Computed values

crystal	symmetry	system	method	remark	result
ordered GaTe0.25S0.75	P3m1, No. 156	Bi-on-Te substitution (BiTe), on 1 of 4 sublattice sites	HSE06+D3(BJ)	-	calculated energy separation between the highest filled and lowest empty states 0.000 eV
ScAu2Zn intermetallic	Fm-3m, No. 225	(110) surface plane, t_film = 9.2 Å	r2SCAN+D3(BJ)-ATM	doubtful	average DOS within approximately ±0.2 eV of the Fermi level 0.515 states/eV per atom
Cr4BC	Fdd2, No. 43	-	PET-OMat-S (machine-learned potential)	-	highest Gamma-point phonon wavenumber of the calculated cell 646.3 1/cm; alloy formation enthalpy from the Fddd parent compounds Cr2B and Cr2C -9.507 meV per atom
L21 GaCo2Fe	-	Zn-on-Co substitution (ZnCo), x_Zn = 25%	MS-PBEl	-	average DOS within approximately ±0.4 eV of the Fermi level 0.451 states/eV per atom; spin polarisation in the vicinity of the Fermi level -25.10 %; net spin magnetization integrated over the cell 9.789 μB; largest on-site spin moment 2.846 μB
titanium tin platinum sulfide TiSn2PtS8	P2/m, No. 10	neutral S-site vacancy (VS) (next to 2 Sn and 1 Ti), calculated in a cell of 24 atoms	r2SCAN+D3(BJ)	-	average outward displacement of the defect's nearest neighbors 0.069 Å; maximum host-atom displacement 0.338 Å
CrIr2 intermetallic	-	slab cut parallel to the (001) plane, approximately 8 Å in thickness, {0001}-oriented with respect to the parent hexagonal axes	HSEsol	-	calculated bandgap 0.00 eV
scandium titanium nitride Sc5Ti3N8	R-3m, No. 166	Ta-on-Sc substitution (TaSc) (site 3 of 3), on 1 of 10 sublattice sites	r2SCAN+SOC	doubtful: it includes the strain energy of another functional's geometry	substitution energy 1.95 eV
ZnAgCuGeSe4	C2, No. 5	-	r2SCAN meta-GGA	-	volume per atom 23.3 Å^3/atom
iron aluminum silicide Fe2Al3Si	Fd-3m, No. 227	-	DFT-LDA	doubtful: it includes the strain energy of another functional's geometry	heat of formation -0.43 eV/atom
yttrium scandium arsenide Y2ScAs2	P4/mbm, No. 127	neutral Sc-site vacancy (VSc), relative to the pure elements, supercell of 30 atoms	r2SCAN+SOC	doubtful: it includes the strain energy of another functional's geometry	energy of formation 1.82 eV
barium magnesium tin arsenide BaMgSnAs2	Cmc21, No. 36	-	WC	-	average DOS within approximately ±0.2 eV of the Fermi level 0.094 states/eV per atom
Sn2BaF5I	Pmma, No. 51	neutral Ba-site vacancy (VBa), calculated in a cell of 36 atoms	HSE06 hybrid DFT	doubtful	net spin magnetization integrated over the cell 0.500 μB; largest on-site spin moment 0.178 μB
MgCd3Zn2O6	R3	neutral Cd vacancy, 24-atom cell, from the pure elements	HSE06 hybrid DFT	doubtful: it includes the strain energy of another functional's geometry	energy of formation 5.88 eV
VIr3 intermetallic	Pm-3m, No. 221	Au-on-vanadium substitution (Au(V)), on 1 of 8 sublattice sites	r2SCAN+rVV10	-	substitution energy 3.56 eV
CrNbCN	R3m	-	DFT (PBEsol)	-	volume per atom 9.7 Å^3/atom
Sn3HfS5Se3	Pm, No. 6	isolated sheet, 1-layer	r2SCAN+rVV10+SOC	-	cleaving energy 0.26 J m-2
titanium zinc nitride Ti4ZnN2	Cmcm, No. 63	neutral Ti-site vacancy (VTi) (14-fold site), calculated in a cell of 42 atoms	r2SCAN+D3(BJ)	-	average DOS within approximately ±0.4 eV of the Fermi level 0.486 states/eV per atom
ordered Cs1.5K0.5TeCl4I2	P-4m2, No. 115	-	DFT (PBEsol)	-	average electron effective mass 0.38 m0
Mg2Ir3Zn3 intermetallic	Amm2, No. 38	(010) surface plane, t_film = 5.9 Å	SCAN+rVV10	-	E_vac − EF 4.87 eV
rubidium gold oxide Rb4Au2O	P-1, No. 2	-	r2SCAN meta-GGA	-	a 4.386 Å; lattice parameter b 6.799 Å; c lattice constant 8.713 Å
YRuGa intermetallic	P-6m2, No. 187	neutral Y-site vacancy (VY), calculated in a cell of 36 atoms	SOGGA	-	average DOS within approximately ±0.4 eV of the Fermi level 0.646 states/eV per atom
LaPdSn	P31m	neutral Pd-on-Sn antisite, 27-atom cell	r2SCAN+SOC	-	average DOS within approximately ±0.4 eV of the Fermi level 0.459 states/eV per atom
Zr3NbC4	Cmmm	B substituting for C (next to 2 Nb and 4 Zr), 4.17% B	r2SCAN meta-GGA	-	a 6.591 Å; lattice parameter b 9.304 Å; c lattice constant 3.289 Å; mean dopant-site bond length (CN = 6) 2.357 Å; ΔV_atom/V_atom 0.443 %
LaPdAl11 intermetallic	C2/m, No. 12	-	DFT (PBEsol)	-	average DOS within approximately ±0.4 eV of the Fermi level 0.439 states/eV per atom
VSn2Se6	C2/m	sheet, 1 layer	rev-vdW-DF2	-	average DOS within approximately ±0.2 eV of the Fermi level 0.476 states/eV per atom; spin polarisation in the vicinity of the Fermi level 53.75 %; largest on-site spin moment 0.908 μB
Mg3Pt7 intermetallic	-	slab cut parallel to the (100) plane, ~14 Å thick ({110} of the parent cubic lattice), outermost Mg replaced by Cd	DFT (PBEsol)	-	E_vac − EF 4.70 eV
Ti4Ta2MoWAl16	Pm	-	PET-OMAD-S (machine-learned potential)	-	heat of formation -0.30 eV/atom
rock-salt indium(III) arsenide	-	Se-on-As substitution (SeAs), on 1 of 16 sublattice sites	DFT-LDA	doubtful	average DOS within approximately ±0.4 eV of the Fermi level 0.515 states/eV per atom
V3Al intermetallic	Cmmm, No. 65	(010) surface plane, t_film = 8.5 Å	r2SCAN meta-GGA	-	⟨dNN⟩ 2.520 Å; separation of the film's two opposite outermost atomic planes 6.620 Å; shortest nearest-neighbor distance 2.455 Å
BaCa3Pd intermetallic	-	slab cut parallel to the (10-10) plane, about 14 Å thick, orientation given in the ordered crystal's axes, with lanthanum in place of the outermost barium	HISS	-	calculated bandgap 0.00 eV
GeSi3C(11-20) slab	R-3m, No. 166	t_film = 3.6 Å	r2SCAN+SOC	doubtful	average DOS within approximately ±0.2 eV of the Fermi level 0.458 states/eV per atom
Sc4Ir2PdZn intermetallic	R-3m, No. 166	neutral Pd antisite on the Zn site (PdZn), calculated in a cell of 32 atoms	DFT (PBEsol)	-	average DOS within approximately ±0.4 eV of the Fermi level 0.548 states/eV per atom